Calculated properties

| Formula | Symmetry | Case | Method | Remark | Result |
|---|---|---|---|---|---|
| Rh2CoAl | - | (11-20) film, about 8 Å thick, with Ni for the outermost Al | HSE12 | doubtful | work function 4.47 eV |
| Pt5SbSi | P4/mmm, #123 | - | hybrid DFT (HSE06) | - | calculated band gap 0.00 eV |
| BaRuIrGe2 | I-4m2 | - | vdW-DF2 | - | D(E) averaged from about 0.2 eV below to about 0.2 eV above E_F 0.409 states/eV per atom |
| RhMnNi2Se8 | C2/m | - | r2SCAN+rVV10 | not the ground state | mean atomic volume 19.1 Å³/atom |
| KAsS3 | P2_1, #4 | neutral missing arsenic atom (VAs), supercell size: 30 atoms | DFT (r2SCAN) | - | mean radial displacement of the defect's first coordination shell (positive outward) 0.334 Å; maximum atomic displacement in the host lattice 1.459 Å |
| SrAuAg | Pnma, #62 | - | DFT (r2SCAN) | - | mean atomic volume 24.9 Å³/atom |
| NbVN2 | P-6m2, #187 | tin-on-niobium substitution (Sn_Nb) (site 2 of 2), 1 out of 12 | DFT (r2SCAN) | - | ΔE_sub 5.83 eV |
| TiCo2Al3 | P4/mmm | neutral Co vacancy, 24-atom cell, from the pure elements | DFT (r2SCAN) | - | formation enthalpy 1.22 eV |
| Au3Sb2(010) | Pbam, #55 | slab thickness = 16.8 Å | DFT-PBEsol | - | E_surf 0.48 J/m² |
| Zn3Se2Te | Cc, #9 | - | DFT-PBEsol | - | bulk modulus B_0 59 GPa |
| Mg2Sc2Zr(001) | I4/mmm, #139 | slab thickness = 11.0 Å | DFT-PBEsol | - | E_surf 0.80 J/m² |
| Sc4InBiN2 | P-6m2, #187 | neutral missing bismuth atom (VBi), supercell size: 32 atoms | MVS | - | D(E) averaged from about 0.4 eV below to about 0.4 eV above E_F 0.468 states/eV per atom |
| NbMoAl6 | C2/m, #12 | tantalum-on-niobium substitution (TaNb), 1 out of 4 | DFT (r2SCAN) | - | D(E) averaged from about 0.4 eV below to about 0.4 eV above E_F 0.225 states/eV per atom; degree of spin polarisation around E_F 16.73 %; total magnetization of the cell 2.493 Bohr magnetons; maximum site-projected spin moment 0.530 Bohr magnetons |
| Zr4InN3 | P6_3/mmc, #194 | phosphorus-on-nitrogen substitution (PN) (site 2 of 2), 1 out of 18 | DFT (r2SCAN) | - | lattice parameter a 3.286 Å; c-axis lattice parameter 25.66 Å; average distance from the dopant site to its 6 nearest neighbors 2.436 Å; change in cell volume per atom 1.890 % |
| TaGa2Al | I4/mmm, #139 | - | DFT-PBEsol | - | lowest zone-center optical phonon frequency (negative if imaginary) 118.4 cm-1 |
| Zr2TiGeO8 | Cmmm, #65 | sulfur-on-oxygen substitution (SO) (next to 1 Ge and 2 Zr), 1 out of 32 | SOGGA | doubtful: it includes the strain energy of another functional's geometry | ΔE_sub 4.40 eV |
| Co2Ni5Pt3Cu6 | P1, #1 | - | EAM (force field) | - | bulk modulus B_0 169 GPa |
| Cu7Sn | Fm-3m, #225 | bismuth-on-tin substitution (BiSn), 1 out of 4 | DFT (LDA) | - | D(E) averaged from about 0.4 eV below to about 0.4 eV above E_F 0.304 states/eV per atom |
| BaSrZnP2(100) | Cmc2_1, #36 | slab thickness = 8.5 Å | DFT (r2SCAN) | - | ionization potential 3.25 eV |
| AgCuZn2(11-20) | R-3m, #166 | slab thickness = 6.9 Å | SOGGA | - | work function 4.26 eV |
| TiSn2PtSe8 | P1 | neutral Ti-on-Sn antisite (site 1 of 2), 24-atom cell | HSEsol | - | D(E) averaged from about 0.4 eV below to about 0.4 eV above E_F 0.175 states/eV per atom |
| ZrTa3C4 | I4/mmm, #139 | - | DFT-PBEsol | - | D(E) averaged from about 0.4 eV below to about 0.4 eV above E_F 0.295 states/eV per atom |
| Sc5CoAg4(110) | P4/mmm, #123 | slab thickness = 9.2 Å | hybrid DFT (HSE06) | doubtful: it includes the strain energy of another functional's geometry | E_surf 1.30 J/m² |
| La4Te2SeS | P2/m, #10 | - | r2SCAN+SOC | doubtful: it includes the strain energy of another functional's geometry | enthalpy of formation -2.09 eV/atom |
| Cs3AgF4(100) | Immm, #71 | slab thickness = 4.0 Å | DFT-PBEsol | - | ionization potential 3.04 eV |
| TiSn4Se10 | - | neutral missing selenium atom (VSe) (site 5 of 5) in a sheet, 30-atom supercell, referenced to the pure elements | DFT-PBEsol | - | formation enthalpy 0.98 eV |
| Ca4Pd2N | I4/mmm | neutral N interstitial, 35-atom cell, from the pure elements | DFT-PBEsol | - | formation enthalpy -0.19 eV |
| MgAl2O4 | I4_1/amd, #141 | silver-on-aluminum substitution (AgAl), 1 out of 8 | N12 | doubtful: the moment doesn't fit the electron count, so bands are partly filled on this k-mesh | total magnetization of the cell 1.618 Bohr magnetons; maximum site-projected spin moment 0.521 Bohr magnetons |
| D022 TaAl3 | I4/mmm, #139 | lanthanum-on-tantalum substitution (LaTa), 1 out of 9 | PET-OMAD-S (machine-learned potential) | - | ΔE_sub 1.87 eV |
| LaZn5Ga2 | Immm, #71 | tin-on-gallium substitution (SnGa), 1 out of 8 | PET-OMAD-S (machine-learned potential) | - | ΔE_sub 0.43 eV |
| Rh2AsSb | P21/c | (001) surface, 5.8 Å film | PET-OMat-S (machine-learned potential) | - | E_surf 1.30 J/m² |
| InSb3SeSTe4 | Pm, #6 | - | PET-OMAD-S+D3(BJ) (machine-learned potential) | - | enthalpy of formation -0.20 eV/atom |